Computed values

We ran GGA-PBE on orthorhombic BaTiO3 (No. 20) (+2.4% (001) biaxial strain, out-of-plane dimension fixed) and found that its hole mass (harmonic mean over directions) is 1.673 m_e.
When rhombohedral MgCd2ZnO4 (No. 160) is calculated with GGA-PBEsol (remark: doubtful: the gap is so narrow that the bands may be inverted), the hole mass (harmonic mean over directions) is 0.227 m_e.
We ran GGA-PBE on rhombohedral ordered Al0.5Ga1.5O3 (No. 146) ((0001) plane strained biaxially by +3%) and found that its hole mass (harmonic mean over directions) is 1.664 m_e, its energy relative to the unstrained cell is 23.15 meV/atom and its mean in-plane stress, positive in tension is 12.48 GPa.
We ran GGA-PBEsol on trigonal Cd6S5Se (No. 156) and found that its hole mass (harmonic mean over directions) is 0.344 m_e.